KRbLaYTe2S2 in P2/m was studied in r2SCAN+rVV10 (remark: doubtful: the cell and its end members may not have kept one structure), where its alloy formation enthalpy from the P2/m parent compounds KRbLaYTe4 and KRbLaYS4 equals 45.48 meV atom⁻¹.